First-principles data

MnKAs (P4/nmm) (using the BaMnAs cell parameters) was studied in TASK, where its calculated electronic band gap equals 0.00 eV. PtZnY2O6 (C2/m) was studied in PBEsol, where its calculated electronic band gap equals 1.83 eV. SnInSb (R3m) was studied in SOGGA, where its calculated electronic band gap equals 0.00 eV. Within r2SCAN, W2Ti2N3 (I4/mmm) is found to have a calculated electronic band gap of 0.00 eV. Within HSEsol, LuLaRb2Te4 (P2/m) is found to have a calculated electronic band gap of 2.03 eV. Within PBEsol, cubic perovskite FeBaO3 (under uniaxial strain of +2.4% in the [001] direction) is found to have a calculated electronic band gap of 0.00 eV. Within HSE06, Mg2CuGaSe4 (Ama2) is found to have a calculated electronic band gap of 1.24 eV. Within LDA, C14H12Cl6Si2 (P-1) is found to have a calculated electronic band gap of 4.13 eV.